DFT results

Q: What does DFT-HSE06 give for B₂H₁₂N₂Si₂ (P2₁/c)?
A: The calculated min. direct gap is 5.301 eV.

Task: estimate the r2SCAN+rVV10 result for NbO₅V (P4/nmm) (+1.5% uniaxial strain along [100], other dimensions held).
Answer: calculated min. direct gap 1.557 eV